Simulation summary

compound	system	functional	remark	atoms-in-molecules (AIM) charge on Cl in the ground state [e]	QTAIM charge of Cl in the presence of the core hole, including the hole's charge [e]	screening electrons gained by the adsorbate with the core hole (Bader count, which overstates charge transfer)
monoclinic HfO$_{2}$($\bar{1}$11) hydroxylated to 2.3 bridged and 2.3 terminal OH groups/nm²	Cl atom (bonded to Sn, and to Hf of the surface; Cl-Sn 2.57 Å, Cl-surface Hf 2.64 Å) of intact adsorbed SnCl4, coverage 0.76 per nm²	r2SCAN on r2SCAN+rVV10 geometries	a bond of the surface opens	-0.63	0.03	0.21